DFT results

Calculations on CsRb2CdF6 [#2] with r²SCAN yield an average volume per atom of 21.4 Å³/atom.
With r²SCAN, we obtain for TbNi5Ge3 [#62] an average volume per atom of 13.7 Å³/atom.